Formula	Symmetry	Case	Theory	Computed bandgap [eV]
ZrSSe	-	2D sheet, in-plane strain: +2%, biaxial	GGA-PBEsol	0.81
niobium tungsten molybdenum sulfide NbWMo₂S₈	P3m1	[1-100] axis strained uniaxially by -0.75%	GFN1-xTB (tight binding)	0.00
Ge3Si3N8	Pm	-	optB88-vdW	2.98
strontium titanium iridium oxide Sr₂TiIrO₆	P4/mbm	-	r²SCAN	0.00